Compound  Case  Method  Remark  Result
ZnTe:Cl (F-43m, N_Cl = 2.8×10²⁰ cm⁻³, 1.56% of Te sites)  dopants: neutral and periodic, lattice: undoped r2SCAN+rVV10, site symmetry: -43m  r2SCAN  not checked against measurements  mean nearest-neighbor distance of Cl 2.630 Å; displacement of Cl from the lattice site 0.00 Å; mean nearest-neighbor distance of the replaced atom in the undoped host 2.633 Å
rutile GeO2 (P42/mnm) with Cl on 2.08% of the O sites (1.5×10²¹ cm⁻³)  periodic array of neutral dopants, at the undoped r2SCAN lattice, site symmetry mm2  r2SCAN  not checked against measurements  mean nearest-neighbor distance of Cl 2.177 Å; shortest nearest-neighbor distance of Cl 2.167 Å; longest nearest-neighbor distance of Cl 2.182 Å; displacement of Cl from the lattice site 0.09 Å; mean nearest-neighbor distance of the replaced atom in the undoped host 1.888 Å